Calculated properties

Q: What does r²SCAN give for an In atom (neighbours O at 2.09, 2.17, 2.19, 2.20, 2.33 and 2.60 Å; nearest metal Ga at 3.13 Å; 4.62 Å from the defect) at an O vacancy (charge +1; the missing O was bonded to 1 In, 1 Ga and 2 Zn; nearest metals Ga at 1.8 Å, Zn at 2.1 Å, Zn at 2.1 Å, In at 2.7 Å and In at 3.2 Å) in amorphous form of InGaZnO4 (remark: not checked against measurements; a learned potential made the glass; this method's Ga and In couplings were 30 to 70% too small in two measured radicals; the isotropic part lacks core polarization; this form is never the stable one in HSE06)?
A: The isotropic ¹¹⁵In hyperfine coupling is 49.5 MHz, the principal ¹¹⁵In hyperfine value (smallest in size) is 48.1 MHz, the principal ¹¹⁵In hyperfine value (middle in size) is 48.4 MHz and the principal ¹¹⁵In hyperfine value (largest in size) is 51.9 MHz.